Computed values

Formula; Case; Method; Remark; Mean nearest-neighbor distance of Ce [Å]; Shortest nearest-neighbor distance of Ce [Å]; Longest nearest-neighbor distance of Ce [Å]; Displacement of Ce from the lattice site [Å]; Mean nearest-neighbor distance of the replaced atom in the undoped host [Å]; Mean linear lattice strain if the cell were freed [%]
rutile GeO2 (P42/mnm) with Ce on 6.25% of the Ge sites (2.2×10²¹ cm⁻³); periodic array of neutral dopants, at the undoped r2SCAN lattice, site symmetry mmm; DFT-r2SCAN; "not checked against measurements; another form is close in energy, and other methods may prefer it"; 2.129; 2.128; 2.129; 0.00; 1.888; 1.401